Simulation summary

compound; space group; case; method; remark; result
TaVGe; Pnma; Zr dopant on a vanadium site (Zr_V), x_Zr = 25%; AM05; -; average DOS within approximately ±0.4 eV of the Fermi level 0.440 states/eV per atom
CrIr3; Pm-3m; Au dopant on an Ir site (Au_Ir), 1 of 24 replaced; BEEF-vdW; -; "average DOS within approximately ±0.4 eV of the Fermi level 0.807 states/eV per atom; spin polarization ratio near the Fermi energy 37.91 %; maximum atom-resolved spin moment 2.005 μ_B"
YC2; C2/m; -; r2SCAN+SOC; -; average DOS within approximately ±0.4 eV of the Fermi level 0.111 states/eV per atom
ordered Sn0.6Si0.1Ge0.3; Imm2; -; DFT (PBEsol); -; "average DOS within approximately ±0.4 eV of the Fermi level 0.104 states/eV per atom; mixing enthalpy with respect to Imm2 Sn3Si2 and Imm2 Sn3Ge2 -1.666 meV per atom"
ordered W0.75Mo0.25GeSi; P4mm; -; HSE06 hybrid DFT; -; average DOS within approximately ±0.4 eV of the Fermi level 0.104 states/eV per atom
CaLa2Cu2Al7; C2/m; neutral Cu on the La site (Cu_La), 36-atom supercell; HISS; -; average DOS within approximately ±0.4 eV of the Fermi level 0.319 states/eV per atom
Ba4ZnAl; P4/mmm; neutral Al on the Zn site (Al_Zn), 24-atom supercell; DFT (PBEsol); -; average DOS within approximately ±0.4 eV of the Fermi level 0.920 states/eV per atom
Ni6CuIn5; P-6m2; Zn dopant on an In site (Zn_In) (site 2 of 4), 1 of 15 replaced; DFT (PBEsol); -; average DOS within approximately ±0.4 eV of the Fermi level 0.587 states/eV per atom
A15 V3Ir; Pm-3n; Sn substituting for Ir, 1 in 8; r2SCAN meta-GGA; -; average DOS within approximately ±0.4 eV of the Fermi level 0.821 states/eV per atom
ordered AlTe0.75S0.25; Pm-3m; -; r2SCAN meta-GGA; -; average DOS within approximately ±0.4 eV of the Fermi level 0.346 states/eV per atom
D019 WIr3; P63/mmc; Ta dopant on a W site (Ta_W), x_Ta = 16.7%; LAK; -; average DOS within approximately ±0.4 eV of the Fermi level 0.487 states/eV per atom
PdSn2; Fm-3m; neutral Pd on the Sn site (Pd_Sn), 24-atom supercell; r2SCAN+D3(BJ); doubtful; average DOS within approximately ±0.4 eV of the Fermi level 0.409 states/eV per atom
V2IrC; P63/mmc; neutral O interstitial, 32-atom cell; mTASK; -; average DOS within approximately ±0.4 eV of the Fermi level 0.542 states/eV per atom
TaCoAl2; P4/mmm; neutral Al vacancy (V_Al), 32-atom supercell; DFT (PBEsol); -; average DOS within approximately ±0.4 eV of the Fermi level 0.479 states/eV per atom
Ag2SnAsSe4; P1; neutral Se vacancy (V_Se) (next to 3 Ag, 1 As and 2 Sn), 32-atom supercell; DFT (PBEsol); -; average DOS within approximately ±0.4 eV of the Fermi level 0.298 states/eV per atom
Ca2Zn3Ga4Sn; P-4m2; neutral Zn vacancy (5-fold site), 30-atom cell; r2SCAN meta-GGA; -; average DOS within approximately ±0.4 eV of the Fermi level 0.292 states/eV per atom
La2Rh4AuAs3; P-4m2; neutral As vacancy (V_As) (4-fold site), 30-atom supercell; HSE06 hybrid DFT; -; average DOS within approximately ±0.4 eV of the Fermi level 0.473 states/eV per atom
CeLaO2; R-3m; Sr dopant on a La site (Sr_La), 1 of 7 replaced; r2SCAN meta-GGA; -; average DOS within approximately ±0.4 eV of the Fermi level 1.107 states/eV per atom
Re3As7; Im-3m; Sn substituting for As (next to 1 As and 3 Re), 1 in 28; r2SCAN meta-GGA; -; average DOS within approximately ±0.4 eV of the Fermi level 0.405 states/eV per atom
TiAgCu4; F-43m; Zn substituting for Cu, 1 in 16; HSE06 hybrid DFT; -; average DOS within approximately ±0.4 eV of the Fermi level 0.407 states/eV per atom
Sc6OsTe2; P-62m; Br dopant on a Te site (Br_Te), 1 of 6 replaced; HSE06 hybrid DFT; -; average DOS within approximately ±0.4 eV of the Fermi level 0.677 states/eV per atom
YbRu2Ge2; I4/mmm; -; MGGAC; -; average DOS within approximately ±0.4 eV of the Fermi level 0.503 states/eV per atom
La2PdCuGe2; P-6m2; neutral Ge vacancy (V_Ge) (next to 3 Pd), 24-atom supercell; HSE06 hybrid DFT; doubtful: the cell's symmetry or starting geometry may have kept it from a lower structure; average DOS within approximately ±0.4 eV of the Fermi level 0.336 states/eV per atom
TaNbCAs; P-6m2; Si substituting for As (next to 6 Nb), 1 in 8; OFR2; -; average DOS within approximately ±0.4 eV of the Fermi level 0.327 states/eV per atom
ordered Ge0.5SiSn0.5C; P63mc; -; r2SCAN+SOC; doubtful; average DOS within approximately ±0.4 eV of the Fermi level 0.109 states/eV per atom
WCo2Ni; P4/mmm; -; DFT (PBEsol); doubtful: the average over energy may be far from the value at the Fermi level itself, and can even change the other way; average DOS within approximately ±0.4 eV of the Fermi level 0.832 states/eV per atom
Pt3S2Se2Te2; P3m1; -; optB88-vdW; -; average DOS within approximately ±0.4 eV of the Fermi level 0.326 states/eV per atom
Mg14ZrAl; Amm2; Au dopant on a Mg site (Au_Mg) (site 5 of 7), 1 of 28 replaced; SOGGA; -; average DOS within approximately ±0.4 eV of the Fermi level 0.453 states/eV per atom
V6RuCo; Pm-3; Ir dopant on a Co site (Ir_Co), 1 of 4 replaced; HSE06 hybrid DFT; -; average DOS within approximately ±0.4 eV of the Fermi level 0.507 states/eV per atom
Mo2Ga2C; P63/mmc; Si dopant on a Mo site (Si_Mo), 1 of 16 replaced; r2SCAN+D3(BJ)-ATM; -; average DOS within approximately ±0.4 eV of the Fermi level 0.411 states/eV per atom
TiTaN; P3m1; -; SCAN; -; average DOS within approximately ±0.4 eV of the Fermi level 0.293 states/eV per atom
Ba2IrO6; P63mc; neutral Ba vacancy (site 1 of 2), 54-atom cell; r2SCAN meta-GGA; -; average DOS within approximately ±0.4 eV of the Fermi level 0.584 states/eV per atom